DFT results

compound; theory; La-L bond length (L bound through Si) [Å]; La-L bond length (L bound through Cl) [Å]; intrinsic atomic orbital (IAO) charge of the central La atom [e]; net Bader charge on the La center [e]
gaseous La(SiMe3)Cl2; PBE0-D3(BJ); 2.868; 2.589; 1.03; 1.94